Calculated properties

Compound  Symmetry  Functional  Remark  Result
Y2Mo2C3  C2/m  r2SCAN  -  elongation of the equilibrium shape 1.2; flatness of the equilibrium shape 1; share of the equilibrium shape on its main form of face 54 %; mean surface energy of the equilibrium shape 1.793 J/m²; formation energy of a 5 nm particle -0.218 eV per atom; sphericity of the equilibrium shape 0.87
SbTe  Fm-3m  r2SCAN+rVV10  with most of the surface rearranged  elongation of the equilibrium shape 1; flatness of the equilibrium shape 1; mean surface energy of the equilibrium shape 0.197 J/m²; formation energy of a 5 nm particle 0.078 eV per atom; sphericity of the equilibrium shape 0.96
Sr2Eu2In2N  I41/amd  r2SCAN+rVV10  -  elongation of the equilibrium shape 1.11; flatness of the equilibrium shape 1; share of the equilibrium shape on its main form of face 29 %; mean surface energy of the equilibrium shape 0.822 J/m²; formation energy of a 5 nm particle -0.552 eV per atom; sphericity of the equilibrium shape 0.96
ScReSi  Pnma  r2SCAN  -  elongation of the equilibrium shape 1.02; flatness of the equilibrium shape 1; share of the equilibrium shape on its main form of face 30 %; mean surface energy of the equilibrium shape 2.09 J/m²; formation energy of a 5 nm particle -0.431 eV per atom; sphericity of the equilibrium shape 0.95
Y5HfN6  C2/m  r2SCAN  -  elongation of the equilibrium shape 1; flatness of the equilibrium shape 1; share of the equilibrium shape on its main form of face 67 %; mean surface energy of the equilibrium shape 1.217 J/m²; formation energy of a 5 nm particle -1.822 eV per atom; sphericity of the equilibrium shape 0.81
V3GaC  Cmcm  r2SCAN  -  elongation of the equilibrium shape 1.05; flatness of the equilibrium shape 1.16; share of the equilibrium shape on its main form of face 40 %; mean surface energy of the equilibrium shape 2.43 J/m²; formation energy of a 5 nm particle -0.248 eV per atom; sphericity of the equilibrium shape 0.92
YNi2  Fd-3m  r2SCAN  -  elongation of the equilibrium shape 1; flatness of the equilibrium shape 1; mean surface energy of the equilibrium shape 1.604 J/m²; formation energy of a 5 nm particle -0.183 eV per atom; sphericity of the equilibrium shape 0.98
Sc3SiTe2  C2/m  r2SCAN+rVV10  -  elongation of the equilibrium shape 1; flatness of the equilibrium shape 1; share of the equilibrium shape on its main form of face 66 %; mean surface energy of the equilibrium shape 0.73 J/m²; formation energy of a 5 nm particle -1.055 eV per atom; sphericity of the equilibrium shape 0.81
ZnAu2F8  P21/c  r2SCAN  -  elongation of the equilibrium shape 1.01; flatness of the equilibrium shape 1.62; share of the equilibrium shape on its main form of face 34 %; mean surface energy of the equilibrium shape 0.316 J/m²; formation energy of a 5 nm particle -1.545 eV per atom; sphericity of the equilibrium shape 0.89
Zr2TaOs5B2  P4/mbm  r2SCAN  -  elongation of the equilibrium shape 1; flatness of the equilibrium shape 1.01; share of the equilibrium shape on its main form of face 43 %; mean surface energy of the equilibrium shape 3.15 J/m²; formation energy of a 5 nm particle -0.280 eV per atom; sphericity of the equilibrium shape 0.97
Ta6Mo5Pt  Immm  r2SCAN  -  elongation of the equilibrium shape 1.01; flatness of the equilibrium shape 1.02; share of the equilibrium shape on its main form of face 32 %; mean surface energy of the equilibrium shape 2.98 J/m²; formation energy of a 5 nm particle 0.078 eV per atom; sphericity of the equilibrium shape 0.95
WC-type ZrSe  P-6m2  r2SCAN  -  elongation of the equilibrium shape 1; flatness of the equilibrium shape 1.004; mean surface energy of the equilibrium shape 1.46 J/m²; formation energy of a 5 nm particle -1.324 eV per atom; sphericity of the equilibrium shape 0.96